| Formula | Space group | Functional | Result |
|---|---|---|---|
| Al2Mo2O8(AsO4) | C2/c | PBE0 | calculated E_g (direct) 1.47 eV; ρ_calc 3.24 g/cm^3; ΔE vs. competing phases 129 meV/atom |
| (CH4)2(S6) | P-3 | HSE06 | calculated E_g (direct) 3.54 eV |